Calculated properties

PBEsol on HSE06 geometries gives substitutional sulfur (S_{Si}) in diamond cubic silicon (Fd-3m, no. 227) (charge +1, spin 1/2, about C3v symmetry, nucleus: S with 4 Si at 2.42 to 2.46 Å, part of the defect, 2.45 Å from the atom with the most spin) a ³³S quadrupolar coupling constant C_Q of -0.42 MHz and a site spin magnetisation (Voronoi-cell integration) of 0.050 electrons.